{"compound": "MnPt₂", "space_group": "Pnma, no. 62", "method": "DFT-LDA", "D(E) averaged from about 0.4 eV below to about 0.4 eV above EF [states/eV per atom]": 0.732, "largest local spin magnetic moment μ_spin [Bohr magnetons]": 3.521}